We ran r2SCAN on H_i in a-In-Ga-O (In:Ga = 2:1) (remark: a learned potential made the glass; not checked against measurements) and found that its σ of the lowest one-hop proton barrier to another O over sites, charge +1 is 0.26 eV.
When a V_O+2H complex in a-InGaZnO (In:Ga:Zn = 1:3:6) is calculated with HISS (remark: a learned potential made the glass; not checked against measurements; a larger cell would probably lower r2SCAN's barrier at some sites), the standard deviation across sites of the lowest single-step barrier for H2 formation from two metal-bound H atoms in charge state 0 is 0.53 eV.
We ran HSE06 (relaxed in HSE06) on H interstitial defect in a low-density amorphous InGaZnO4 network (4.75 g cm⁻³) (remark: a learned potential made the glass; not checked against measurements; in r2SCAN it would probably ionise first at some sites) and found that its standard deviation among sites of the lowest barrier to a single H jump between cations, q = -1 is 0.34 eV.
When an O vacancy occupied by two H in amorphous In-Zn oxide with In:Zn = 5:1 is calculated with DD-PBE0 (remark: a learned potential made the glass; not checked against measurements), the standard deviation among sites of the lowest barrier to a single H jump between cations, q = 0 is 0.22 eV.
When H_i in a-In-Zn-O (In:Zn = 2:1) is calculated with HSE06 (relaxed in HSE06) (remark: a learned potential made the glass; not checked against measurements; only 9 of 32 sites gave a value; in r2SCAN it would probably ionise first at most sites; a larger cell would probably lower r2SCAN's barrier at most sites), the std. dev. over sites of the lowest single-hop barrier, H from metal to hydroxyl, charge -1 is 0.38 eV.
When hydrogen interstitial (H_i) in a-In-Ga-Zn-O with In:Ga:Zn = 2:1:2 is calculated with HISS (remark: a learned potential made the glass; not checked against measurements; only 4 of 28 sites gave a value; in r2SCAN it would probably ionise first at some sites; a larger cell would probably lower r2SCAN's barrier at most sites), the std. dev. over sites of the lowest single-hop barrier, H from metal to hydroxyl, charge -1 is 0.23 eV.
When an O vacancy occupied by two H in amorphous In-Ga oxide with In:Ga = 1:2 is calculated with HISS (remark: a learned potential made the glass; not checked against measurements), the standard deviation among sites of the lowest barrier to a single H jump between cations, q = 0 is 0.48 eV.
When H_i in a-Ga2O3 is calculated with HISS (remark: a learned potential made the glass; not checked against measurements; in r2SCAN it would probably ionise first at some sites), the standard deviation among sites of the lowest barrier to a single H jump between cations, q = -1 is 0.50 eV.